- zinc tantalum nitride ZnTa$_2$N$_4$ in I4$_1$/amd, Li$_{\mathrm{Zn}}$, 1 in 4: HSE (remark: doubtful) total magnetization of the cell 0.250 μB, highest spin magnetic moment among all atomic sites 0.030 μB
- Ga$_6$AlP$_5$As$_2$ in Cm, V$_{\mathrm{As}}^{×}$ (site 1 of 2), 42-atom cell: PBEsol+D3(BJ) total magnetization of the cell 0.995 μB, highest spin magnetic moment among all atomic sites 0.143 μB
- MgGe$_2$O$_5$ in C2/c, Sb$_{\mathrm{Ge}}$ (4-fold site), 1 in 8: PBEsol+D3(BJ) total magnetization of the cell 0.926 μB, highest spin magnetic moment among all atomic sites 0.260 μB
- intermetallic Cs$_2$Ga$_3$ in Fmmm, V$_{\mathrm{Ga}}^{×}$ (4-fold site), 30-atom cell: r²SCAN (remark: doubtful: the moment doesn't fit the electron count, so bands are partly filled on this k-mesh) total magnetization of the cell 0.778 μB, highest spin magnetic moment among all atomic sites 0.096 μB
- indium gallium aluminum phosphide In$_2$GaAl$_3$P$_6$ in Pm, Ge$_{\mathrm{In}}$ (site 2 of 2), 1 in 4: r2SCAN+D3(BJ) (remark: doubtful) total magnetization of the cell 0.075 μB, highest spin magnetic moment among all atomic sites 0.013 μB
- In$_2$Al$_5$P$_3$Sb$_4$ in Cm, V$_{\mathrm{Al}}^{×}$ (site 5 of 5), 42-atom cell: LDA (remark: doubtful) total magnetization of the cell 0.334 μB, highest spin magnetic moment among all atomic sites 0.044 μB
- L10 NiPt in P4/mmm, Ru substituting for Ni, 1 in 16: r²SCAN (remark: doubtful) total magnetization of the cell 20.24 μB
- NaAlH4 in I41/a, neutral H vacancy, 60-atom cell: r²SCAN total magnetization of the cell 1 μB, highest spin magnetic moment among all atomic sites 0.057 μB